Calculated properties

Calculations on Pd at the Σ11 (332)[1-10] symmetric tilt grain boundary in fcc Cu (one solute atom per 1.20 nm²) with r2SCAN (remark: only its sign was checked against measurements) yield a Rice-Wang change in the work of separation per solute atom (negative if embrittling) (solute left where the cleavage finds it) of 0.12 eV and a change in the work of separation per area (solute left where the cleavage finds it) of 0.02 J/m².